First-principles data

[r²SCAN] rhombohedral Au₃Ca₄Sn (R3̄m, rhombohedral): interband part of Im ε(ω) at a photon energy of 0.5 eV = 28, interband part of Im ε(ω) at a photon energy of 0.75 eV = 21, interband part of Im ε(ω) at a photon energy of 1 eV = 47, interband part of Im ε(ω) at a photon energy of 1.25 eV = 46, interband part of Im ε(ω) at a photon energy of 1.5 eV = 19, interband part of Im ε(ω) at a photon energy of 2 eV = 7.5
[r²SCAN] tetragonal Al₄Ir₃La₂Ni (P4̄m2, tetragonal): interband part of Im ε(ω) at a photon energy of 3 eV = 15, interband part of Im ε(ω) at a photon energy of 5 eV = 6.3
[r²SCAN] monoclinic Mg₃Pd₇ (C2/m, monoclinic): interband part of Im ε(ω) at a photon energy of 0.5 eV = 62, interband part of Im ε(ω) at a photon energy of 0.75 eV = 40, interband part of Im ε(ω) at a photon energy of 1 eV = 29, interband part of Im ε(ω) at a photon energy of 1.25 eV = 27, interband part of Im ε(ω) at a photon energy of 1.5 eV = 24, interband part of Im ε(ω) at a photon energy of 2 eV = 20
[r²SCAN] tetragonal Au₅Mg₄Sc (P4/mmm, tetragonal): interband part of Im ε(ω) at a photon energy of 0.5 eV = 113, interband part of Im ε(ω) at a photon energy of 0.75 eV = 52, interband part of Im ε(ω) at a photon energy of 1 eV = 27, interband part of Im ε(ω) at a photon energy of 1.25 eV = 20, interband part of Im ε(ω) at a photon energy of 1.5 eV = 22, interband part of Im ε(ω) at a photon energy of 2 eV = 13
[r²SCAN] cubic AuIrY₂ (Fm3̄m, cubic): interband part of Im ε(ω) at a photon energy of 3 eV = 9.8, interband part of Im ε(ω) at a photon energy of 5 eV = 11
[r²SCAN] tetragonal Nb₄O₆Sr (P4/mmm, tetragonal): interband part of Im ε(ω) at a photon energy of 3 eV = 11, interband part of Im ε(ω) at a photon energy of 5 eV = 6.2
[r²SCAN] Na2Tl7 (P-31m): interband part of Im ε(ω) at a photon energy of 3 eV = 6.3, interband part of Im ε(ω) at a photon energy of 5 eV = 2.9
[r²SCAN] Mg5Pd6Sn (Cmmm): interband part of Im ε(ω) at a photon energy of 3 eV = 7.2, interband part of Im ε(ω) at a photon energy of 5 eV = 4.9
[r²SCAN] orthorhombic Al₄Au₃Si₂Y₂ (Cmmm, orthorhombic): interband part of Im ε(ω) at a photon energy of 3 eV = 13, interband part of Im ε(ω) at a photon energy of 5 eV = 7.6
[r²SCAN] orthorhombic ordered Hf₁.₅Zr₀.₅Ni (Cmcm, orthorhombic): interband part of Im ε(ω) at a photon energy of 0.5 eV = 131, interband part of Im ε(ω) at a photon energy of 0.75 eV = 95, interband part of Im ε(ω) at a photon energy of 1 eV = 56, interband part of Im ε(ω) at a photon energy of 1.25 eV = 45, interband part of Im ε(ω) at a photon energy of 1.5 eV = 33, interband part of Im ε(ω) at a photon energy of 2 eV = 22
[r²SCAN] tetragonal Cu₄F₂La₃P₄ (I4/mmm, tetragonal): interband part of Im ε(ω) at a photon energy of 0.5 eV = 13, interband part of Im ε(ω) at a photon energy of 0.75 eV = 13, interband part of Im ε(ω) at a photon energy of 1 eV = 5.5, interband part of Im ε(ω) at a photon energy of 1.25 eV = 6.9, interband part of Im ε(ω) at a photon energy of 1.5 eV = 10, interband part of Im ε(ω) at a photon energy of 2 eV = 15
[r²SCAN] tetragonal Ir₃NiSc₂Si₄ (P4̄m2, tetragonal): interband part of Im ε(ω) at a photon energy of 0.5 eV = 68, interband part of Im ε(ω) at a photon energy of 0.75 eV = 68, interband part of Im ε(ω) at a photon energy of 1 eV = 40, interband part of Im ε(ω) at a photon energy of 1.25 eV = 33, interband part of Im ε(ω) at a photon energy of 1.5 eV = 25, interband part of Im ε(ω) at a photon energy of 2 eV = 12
[r²SCAN] tetragonal Al₂NiRu (P4/mmm, tetragonal): interband part of Im ε(ω) at a photon energy of 0.5 eV = 34, interband part of Im ε(ω) at a photon energy of 0.75 eV = 35, interband part of Im ε(ω) at a photon energy of 1 eV = 24, interband part of Im ε(ω) at a photon energy of 1.25 eV = 23, interband part of Im ε(ω) at a photon energy of 1.5 eV = 21, interband part of Im ε(ω) at a photon energy of 2 eV = 12
[r²SCAN] orthorhombic Au₂Zn₂Zr (Cmcm, orthorhombic): interband part of Im ε(ω) at a photon energy of 0.5 eV = 36, interband part of Im ε(ω) at a photon energy of 0.75 eV = 42, interband part of Im ε(ω) at a photon energy of 1 eV = 42, interband part of Im ε(ω) at a photon energy of 1.25 eV = 31, interband part of Im ε(ω) at a photon energy of 1.5 eV = 25, interband part of Im ε(ω) at a photon energy of 2 eV = 20
[r²SCAN] Ti5Pd5Cu2 (C2/m): interband part of Im ε(ω) at a photon energy of 3 eV = 17, interband part of Im ε(ω) at a photon energy of 5 eV = 9.8
[r²SCAN] La2CoNiC (P4/mmm): interband part of Im ε(ω) at a photon energy of 0.5 eV = 31, interband part of Im ε(ω) at a photon energy of 0.75 eV = 29, interband part of Im ε(ω) at a photon energy of 1 eV = 26, interband part of Im ε(ω) at a photon energy of 1.25 eV = 33, interband part of Im ε(ω) at a photon energy of 1.5 eV = 25, interband part of Im ε(ω) at a photon energy of 2 eV = 20
[r²SCAN] monoclinic Al₃ScSi₂Y (Cm, monoclinic): interband part of Im ε(ω) at a photon energy of 0.5 eV = 37, interband part of Im ε(ω) at a photon energy of 0.75 eV = 34, interband part of Im ε(ω) at a photon energy of 1 eV = 33, interband part of Im ε(ω) at a photon energy of 1.25 eV = 31, interband part of Im ε(ω) at a photon energy of 1.5 eV = 29, interband part of Im ε(ω) at a photon energy of 2 eV = 28
[r²SCAN] tetragonal ScSnZr (P4/nmm, tetragonal): interband part of Im ε(ω) at a photon energy of 3 eV = 10, interband part of Im ε(ω) at a photon energy of 5 eV = 8.5
[r²SCAN] cubic InRh₂Zn (Fm3̄m, cubic): interband part of Im ε(ω) at a photon energy of 0.5 eV = 13, interband part of Im ε(ω) at a photon energy of 0.75 eV = 14, interband part of Im ε(ω) at a photon energy of 1 eV = 16, interband part of Im ε(ω) at a photon energy of 1.25 eV = 17, interband part of Im ε(ω) at a photon energy of 1.5 eV = 19, interband part of Im ε(ω) at a photon energy of 2 eV = 20
[r²SCAN] hexagonal CuGaMg₃PtY₃ (P6̄, hexagonal): interband part of Im ε(ω) at a photon energy of 3 eV = 7.8, interband part of Im ε(ω) at a photon energy of 5 eV = 6.7
[r²SCAN] alpha-Bi₂Pd (C2/m, monoclinic): interband part of Im ε(ω) at a photon energy of 3 eV = 14, interband part of Im ε(ω) at a photon energy of 5 eV = 5.8
[r²SCAN] rhombohedral CuLaMgPd (R3m, rhombohedral): interband part of Im ε(ω) at a photon energy of 3 eV = 10, interband part of Im ε(ω) at a photon energy of 5 eV = 6.0
[r²SCAN] tetragonal IrRh₉Zn₂ (P4/mmm, tetragonal): interband part of Im ε(ω) at a photon energy of 0.5 eV = 198, interband part of Im ε(ω) at a photon energy of 0.75 eV = 118, interband part of Im ε(ω) at a photon energy of 1 eV = 82, interband part of Im ε(ω) at a photon energy of 1.25 eV = 71, interband part of Im ε(ω) at a photon energy of 1.5 eV = 51, interband part of Im ε(ω) at a photon energy of 2 eV = 29
[r²SCAN] tetragonal InMg₄Pt₁₅ (P4/mmm, tetragonal): interband part of Im ε(ω) at a photon energy of 3 eV = 11, interband part of Im ε(ω) at a photon energy of 5 eV = 5.7
[r²SCAN] Ta3Mn2Rh (P4/mmm): interband part of Im ε(ω) at a photon energy of 0.5 eV = 81, interband part of Im ε(ω) at a photon energy of 0.75 eV = 45, interband part of Im ε(ω) at a photon energy of 1 eV = 40, interband part of Im ε(ω) at a photon energy of 1.25 eV = 31, interband part of Im ε(ω) at a photon energy of 1.5 eV = 27, interband part of Im ε(ω) at a photon energy of 2 eV = 28
[r²SCAN] rhombohedral Al₆Gd₂PtSi₄ (R3̄m, rhombohedral): interband part of Im ε(ω) at a photon energy of 0.5 eV = 16, interband part of Im ε(ω) at a photon energy of 0.75 eV = 15, interband part of Im ε(ω) at a photon energy of 1 eV = 20, interband part of Im ε(ω) at a photon energy of 1.25 eV = 18, interband part of Im ε(ω) at a photon energy of 1.5 eV = 18, interband part of Im ε(ω) at a photon energy of 2 eV = 23
[r²SCAN] monoclinic GaPd₈Te₂ (C2/m, monoclinic): interband part of Im ε(ω) at a photon energy of 3 eV = 9.9, interband part of Im ε(ω) at a photon energy of 5 eV = 6.3
[r²SCAN] Hf2CuBi (P21/m): interband part of Im ε(ω) at a photon energy of 3 eV = 14, interband part of Im ε(ω) at a photon energy of 5 eV = 12
[r²SCAN] tetragonal Au₂CaGaMg (I4̄m2, tetragonal): interband part of Im ε(ω) at a photon energy of 3 eV = 6.1, interband part of Im ε(ω) at a photon energy of 5 eV = 5.1
[r²SCAN] cubic AgAuGaMg (F4̄3m, cubic): interband part of Im ε(ω) at a photon energy of 0.5 eV = 45, interband part of Im ε(ω) at a photon energy of 0.75 eV = 30, interband part of Im ε(ω) at a photon energy of 1 eV = 15, interband part of Im ε(ω) at a photon energy of 1.25 eV = 8.7, interband part of Im ε(ω) at a photon energy of 1.5 eV = 12, interband part of Im ε(ω) at a photon energy of 2 eV = 29
[r²SCAN] hexagonal TiN (titanium nitride) (P6₃/mmc, hexagonal): interband part of Im ε(ω) at a photon energy of 3 eV = 4.8, interband part of Im ε(ω) at a photon energy of 5 eV = 4.4
[r²SCAN] cubic CuMgYZn (F4̄3m, cubic): interband part of Im ε(ω) at a photon energy of 3 eV = 18, interband part of Im ε(ω) at a photon energy of 5 eV = 6.5